First-principles data

Compound	Case	Method	Remark	⁶⁷Zn C_Q [MHz]
non-crystalline Ga-Zn oxide of metal composition Ga:Zn = 1:2	Zn atom (bonded to 4 O at 1.90 to 2.09 Å), pristine structure from quench run 3	r2SCAN with semicore states	such values missed their lab check; a learned potential made the glass	18.6